Simulation summary

When Y on Si's site in β-Si3N4 [P63/m] (charge 0, spin 1/2, about Cs symmetry, nucleus: Si with 4 N at 1.65 to 1.78 Å, 3.72 Å from the atom with the most spin, mean of 2 alike) is calculated with PBEsol on HSE06 geometries, the atomic spin population (Voronoi partitioning) is 0.001 electrons. When a single vacancy (VSi) in diamond cubic Si (charge -1, spin 1/2, about C2v symmetry, nucleus: Si with 4 Si at 2.35 to 2.36 Å, 3.99 Å from the atom with the most spin, mean of 4 alike) is calculated with r²SCAN on HSE06 geometries (remark: not the lowest state that a search found; the ground state is unsure), the atomic spin population (Voronoi partitioning) is 0.017 electrons. We ran DD-PBE0 on HSE06 geometries on a beryllium atom occupying a silicon lattice site (BeSi) in α-quartz SiO2 (charge -1, spin 1/2, about C1 symmetry, nucleus: Si with 4 O at 1.61 to 1.63 Å, 3.51 Å from the atom with the most spin) and found that its atomic spin population (Voronoi partitioning) is 0.003 electrons. We ran DD-PBE0 on HSE06 geometries on a silicon-site vacancy adjacent to a boron atom occupying a germanium lattice site (VSi–BGe) in zincblende SiGe (an ordered alloy, charge 0, spin 1/2, about Cs symmetry, nucleus: Si with 4 Ge at 2.40 to 2.41 Å, 2.4 Å from the atom with the most spin, mean of 2 alike) and found that its atomic spin population (Voronoi partitioning) is 0.043 electrons. We ran PBEsol on HSE06 geometries on B on Si's site next to interstitial O in 4H-SiC [P63mc] (4H polytype, charge 0, spin 1/2, on the hexagonal site of Si, about C1 symmetry, nucleus: Si with 4 C at 1.82 to 1.89 Å, 1.82 Å from the atom with the most spin, mean of 2 alike) and found that its atomic spin population (Voronoi partitioning) is 0.018 electrons. We ran HSE06 hybrid DFT on interstitial Mo in monoclinic HfO2 [P21/c] (charge +3, spin 1/2, about C1 symmetry, nucleus: Hf with 7 O at 2.06 to 2.21 Å, 2.89 Å from the atom with the most spin) and found that its atomic spin population (Voronoi partitioning) is 0.045 electrons, its l = 1 component of the spin population in the atom's PAW sphere is 0.001 electrons and its atomic d spin population ρ_d (PAW sphere) is 0.032 electrons. When an oxygen divacancy (VO–VO) in A-type La2O3 (charge +1, spin 1/2, on the O site with 6 La at a mean 2.73 Å and the O site with 4 La at a mean 2.39 Å, about Cs symmetry, nucleus: La with 6 O at 2.35 to 2.62 Å, 4.02 Å from the atom with the most spin) is calculated with PBEsol on HSE06 geometries, the atomic spin population (Voronoi partitioning) is 0.128 electrons. We ran r²SCAN on HSE06 geometries on interstitial F in InGaZnO4 [P2/m] (Ga and Zn ordered in rows, charge +2, spin 3/2, about Cs symmetry, nucleus: F with 1 Ga at 1.92 Å and 2 Zn at 1.99 to 2.00 Å, part of the defect, 4.45 Å from the atom with the most spin) and found that its atomic spin population (Voronoi partitioning) is 0.038 electrons.